Cu2HgSnTe4 [I-42m], +1.5% biaxial strain in the (001) plane; PET-MAD-S 1.6 (machine-learned potential); lowest optical-branch frequency at the BZ center (negative for an imaginary mode) 40.89 cm⁻¹
CsK4CuO2Se [P4/mmm, No. 123], uniaxially strained by -1.5% along [001]; r²SCAN; static dielectric constant κ 7.9
RbBeAs (rubidium beryllium arsenide) [P-6m2, No. 187]; HSE; θD from the mean sound velocity 318.5 K
Heusler VRu2Ga; r²SCAN (remark: without LO-TO splitting); top zone-centre optical mode 252 cm⁻¹
Zr4C2AsSe [P-6m2, No. 187]; GGA-PBEsol; lowest optical-branch frequency at the BZ center (negative for an imaginary mode) 104.5 cm⁻¹; 300 K lattice-scattering resistivity in the basal plane 23.98 uOhm cm; c-axis resistivity due to electron-phonon scattering at 300 K 49.25 uOhm cm; λ 0.322; electronic mean free path ℓ at 300 K 7.285 nm
B3PAsSb [P3m1, No. 156]; r²SCAN; lowest optical-branch frequency at the BZ center (negative for an imaginary mode) 107.6 cm⁻¹; average κL at 300 K 177.2 W/(m·K); κL perpendicular to c at 300 K 215.9 W/(m·K); κph ∥ c at 300 K 99.86 W/(m·K); isotopically pure lattice thermal conductivity κ_pure at 300 K, averaged over x, y and z 206.7 W/(m·K)
Ba-Rh-Cd compound BaRh2Cd [R-3m, No. 166]; GGA-PBEsol; elastic constant C33 95.86 GPa; elastic constant C44 9.85 GPa; Poisson's ratio from the Hill-averaged bulk and shear moduli 0.331
Hf2TiCN2 [I4/mmm]; DFT-LDA (remark: doubtful: it includes the strain energy of another functional's geometry); enthalpy of formation -1.80 eV/atom
AlB4N5 [R3m, No. 160], 15 GPa; PET-OMAD-S (machine-learned potential); average κL at 300 K 206.8 W/(m·K); κL perpendicular to c at 300 K 275.6 W/(m·K); isotopically pure lattice thermal conductivity κ_pure at 300 K, averaged over x, y and z 249.3 W/(m·K)
Lu2AuCuGe2 (lutetium gold copper germanide) [P3m1, No. 156], at the lattice parameters of Y2AuCuGe2; AM05; N(E) within ~0.2 eV of EF 0.183 states/eV per atom
TaV3Si2C2 [P3m1, No. 156]; HISS; computed Eg 0.00 eV
MgSnF6 (magnesium tin fluoride) [Fm-3m, No. 225]; r²SCAN; V/N 15.3 A^3/atom
Nb-Co-Zn compound Nb3Co4Zn [R-3m, No. 166], at the lattice parameters of Cr3Co4Zn; GGA-PBEsol; N(E) within ~0.2 eV of EF 0.951 states/eV per atom
Ti2SnS2Se4 [P3m1, No. 156]; HSE06+D3(BJ); enthalpy of formation -1.05 eV/atom
W-V-Mo-Cr compound WVMoCr [P4mm, No. 99]; r²SCAN; unit-cell edge length a 3.042 Å; c-axis length 6.066 Å; D_calc 11.32 g/cm^3; average distance from each atom to its closest neighbor 2.606 Å; mean bond length at the Mo site for 8-fold coordination 2.666 Å; mean bond length at the V site for 8-fold coordination 2.613 Å
Ce4Mn4SiGe3 [I4mm, No. 107], 15 GPa; HSE; computed Eg 0.00 eV